Simulation summary

1. MgO, complex formed by sodium substituting for magnesium and nitrogen substituting for oxygen, charge +1, spin 1/2, about Cs symmetry, nucleus: Na with 5 O at 2.20 to 2.23 Å and 1 N at 2.70 Å, part of the defect, 2.7 Å from the atom with the most spin: PBEsol on HSE06 geometries (remark: this charge is never the stable one; the isotropic part lacks core polarization) a<sub>iso</sub>(²³Na) -0.84 MHz, axial component (A∥ − A<sub>iso</sub>)/2 of the sodium-23 hyperfine tensor 0.58 MHz